A neutral Te monovacancy in hafnium ditelluride [P3̄m1] (-2.4% biaxial (0001) strain, 27-atom supercell, Hf-rich conditions) was studied in optB88-vdW (remark: doubtful: it includes the strain energy of another functional's geometry), where its formation energy equals 1.57 eV. Within r2SCAN, a neutral Os monovacancy in BaO₃Os [Pm3̄m] (35-atom cell, μ_i = μ_i(pure element)) (remark: doubtful) is found to have a formation energy of -1.53 eV. A neutral As monovacancy (site 1 of 5) in Al₅As₅InSb [Cm] (36-atom cell, μ_i = μ_i(pure element)) was studied in PBEsol (remark: doubtful), where its formation energy equals 3.44 eV. Within PET-OMat-S (machine-learned potential), a neutral Y-on-Pd antisite (next to 3 Tl and 6 Y) in YPdTl [P31m] (27-atom cell, from the pure elements) is found to have a formation energy of 3.04 eV. A neutral Mg-on-Ca antisite defect in CaInMg [P31m] (27-atom cell, μ_i = μ_i(pure element)) was studied in HSE06 (remark: doubtful: it includes the strain energy of another functional's geometry), where its formation energy equals 0.81 eV. Within rSCAN, neutral interstitial S in Cd₆HgS₄Se₃ [R3m] (42-atom cell, μ_i = μ_i(pure element)) (remark: doubtful: it includes the strain energy of another functional's geometry) is found to have a formation energy of 1.32 eV. Within r2SCAN, a neutral Mo monovacancy in Mo₂NbS₈Ti [Imm2] (24-atom cell, μ_i = μ_i(pure element)) (remark: doubtful: it includes the strain energy of another functional's geometry) is found to have a formation energy of 6.24 eV. Within PET-MAD-S 1.6 (machine-learned potential), a neutral S monovacancy (site 4 of 5) in CdS₅SeZn₅ [Cm] (36-atom cell, μ_i = μ_i(pure element)) is found to have a formation energy of 4.10 eV. Within LDA, a neutral Te-on-Ag antisite (site 2 of 2) in Rb2Ag2ZrSe2Te2 [C2] (36-atom cell, from the pure elements) (remark: doubtful: it includes the strain energy of another functional's geometry) is found to have a formation energy of 1.31 eV. A neutral Pd interstitial in Hf2ZrPd4Si4 [C2/m] (33-atom cell, from the pure elements) was studied in vdW-DF-cx (remark: doubtful: it includes the strain energy of another functional's geometry), where its formation energy equals 2.31 eV. A neutral Al vacancy (5-fold site) in CaPtPdAl2 [P4/nmm] (30-atom cell, from the pure elements) was studied in r2SCAN, where its formation energy equals 1.88 eV. Within MACE-MPA-0 (machine-learned potential), a neutral Zn monovacancy in Ca₂NSrZn [P4/mmm] (30-atom cell, μ_i = μ_i(pure element)) is found to have a formation energy of 0.62 eV.